Calculated properties

DFT-r2SCAN gives the 10 non-hydroxyl O atoms (those within 4 Å of the defect) at interstitial H (charge +1; as a hydroxyl; nearest metals Ga at 2.2 Å, Zn at 2.3 Å, Zn at 2.4 Å, In at 3.1 Å and Ga at 3.1 Å) in amorphous InGaZnO4 of low density (4.75 g/cm³) (remark: not checked against measurements; a learned potential made the glass; includes a lasting rearrangement of the glass; without the cell's charged background, about 0.2 eV higher per unit of positive charge) a mean initial-state chemical shift in O 1s binding energy with respect to the same sites in the defect-free host of 0.11 eV.